Calculated properties

1. Nb5Mn (space group Cmmm): MS-PBEl density of states within about 0.4 eV of the Fermi level 0.993 states/eV per atom
2. Ni4In3Sn3 (space group P2/c), 2 + 2 superlattice: BLYP density of states within about 0.4 eV of the Fermi level 0.417 states/eV per atom
3. CsRbCd2SbBi (space group Pma2), superlattice period 2 + 2: DFT-r2SCAN (remark: doubtful: the k-mesh, or the interpolation on it, may be too coarse) density of states within about 0.4 eV of the Fermi level 0.119 states/eV per atom
4. LaNi (space group P63/mmc): DFT-HSE06 density of states within about 0.4 eV of the Fermi level 0.746 states/eV per atom